Computed values

According to PBE, Sn2Ge3Se3Te2 [R3m] (-1.2% strain applied along the [010] axis) has a volume of 27.6 Å³ per atom. According to GLLB-SC, Hf3Si3N8 [Pm] has an electron band mass of 0.68 mₑ.